DFT results

Calculations on a sheet of Hf3ZrSe8 (+6% uniaxial strain along a shortest lattice vector) with PBEsol yield a calculated band gap of 0.6 eV.

With Stillinger-Weber (force field), we obtain for trigonal Hg5ZnTe6 (#157) a lowest optical phonon at the zone centre (negative if imaginary) of 40.14 cm⁻¹.

With PET-OMAD-S (machine-learned potential), we obtain for Hf3Ti4N7 (C2/m) a lowest optical phonon at the zone centre (negative if imaginary) of 102.0 cm⁻¹.

Calculations on orthorhombic Sn2ScKO6 (#25) with PBE yield a longest distance from Sn to its first shell of neighbours of 2.130 Å.

With PET-OMat-S (machine-learned potential), we obtain for hexagonal ReTiS4 (#187) (remark: doubtful: it includes the strain energy of another functional's geometry) an energy of formation of -0.7 eV per atom.

With PBE, we obtain for rhombohedral ZnK4P2 (#166) (+1.5% shear strain between [0001] and [1-100]) (remark: doubtful) a hole mass (harmonic mean over directions) of 2.519 m_e.

With PBE, we obtain for tetragonal Ru8Nb4TaTi3 (#99) a density of states within about 0.4 eV of the Fermi level of 0.789 states/eV per atom.

With LDA, we obtain for hexagonal ordered W0.5Mo0.5SSe (#187) (+1% uniaxial strain along [1-100]) a volume of 18 Å³ per atom.

Calculations on Rb2PbCdCl6 (P4/mmm) with PBEsol (remark: without LO-TO splitting) yield a top optical phonon of 266 cm⁻¹.

With PBE, we obtain for tetragonal TaHfC2 (#123) (at 5 GPa) a lowest optical phonon at the zone centre (negative if imaginary) of 161.8 cm⁻¹.

Calculations on tetragonal HfFe2BaO6 (#123) with PBEsol yield an energy of formation of -2.1 eV per atom.

With rev-vdW-DF2, we obtain for Ge2SbGaTe5 (P3m1) (+1.2% biaxial strain in the (0001) plane) a lattice constant a of 4.245 Å, a lattice constant c of 16.53 Å, a density of 6.273 g/cm³, a mean distance to the nearest neighbour of 2.940 Å, a shortest distance from Ga to its first shell of neighbours of 2.800 Å and a longest distance from Ga to its first shell of neighbours of 3.100 Å.

With r2SCAN, we obtain for monoclinic ordered Ge0.125Si0.875C (#6) a density of 3.603 g/cm³, a mean distance to the nearest neighbour of 1.887 Å, a lattice constant a of 5.361 Å, a lattice constant b of 3.096 Å, a lattice constant c of 10.14 Å and a β of the conventional cell of 90.01 °.

With r2SCAN, we obtain for tetragonal Nb3Ca2NaO10 (#123) an energy of formation of -2.9 eV per atom.

Calculations on tetragonal Mn2PdAgAs2 (#115) with SevenNet-l3i5 (machine-learned potential) (remark: not the ground state; without LO-TO splitting) yield a top optical phonon of 241 cm⁻¹.

Calculations on monoclinic Sn3Si4C5Ge2 (#8) (at 4.5 GPa) with PBE yield a volume of 15 Å³ per atom.

Calculations on tetragonal TlAg2Li (#139) with SevenNet-l3i5 (machine-learned potential) yield a lowest optical phonon at the zone centre (negative if imaginary) of 61.99 cm⁻¹.

With PBEsol, we obtain for trigonal Zn2CdS3 (#156) (-0.8% biaxial strain in the (0001) plane) a lattice constant a of 3.853 Å, a lattice constant c of 19.40 Å, a density of 4.519 g/cm³, a mean distance to the nearest neighbour of 2.345 Å, a shortest distance from S to its first shell of neighbours of 2.305 Å and a longest distance from S to its first shell of neighbours of 2.504 Å.

With PBEsol, we obtain for orthorhombic ordered Ba0.5Sr0.5ZrO3 (#38) (+4.5% biaxial strain in the (001) plane, other dimensions held) an energy relative to the unstrained cell of 60.60 meV/atom and a mean in-plane stress, positive in tension of 13.75 GPa.

Calculations on cubic Al4YPr (#216) (+2% biaxial strain in the (001) plane) with PBE (remark: doubtful: the cells may be in different spin or electronic states, so their differences needn't come from the stated change) yield a net moment of 0.4 μB per atom.

With PBEsol, we obtain for MgZn2O3 (P3m1) (-2% uniaxial strain along [1-100]) a mean transverse strain of 0.736 %.

With GFN1-xTB (tight binding), we obtain for GeSi2N4 (Cc) (+1.6% uniaxial strain along [100], other dimensions held) an energy relative to the unstrained cell of 2.339 meV/atom and a uniaxial stress, positive in tension of 4.271 GPa.

With PET-OMat-S (machine-learned potential), we obtain for hexagonal Zr5HfN6 (#187) a shear modulus (Hill average) of 138.4 GPa, a Young's modulus (Hill average) of 346.5 GPa, an elastic constant C11 of 442.3 GPa, an elastic constant C12 of 138.7 GPa, an elastic constant C13 of 115.8 GPa and an elastic constant C33 of 471.6 GPa.

With PET-OMat-S+D3(BJ) (machine-learned potential), we obtain for rhombohedral ScInB2S6 (#148) a lowest optical phonon at the zone centre (negative if imaginary) of 62.51 cm⁻¹.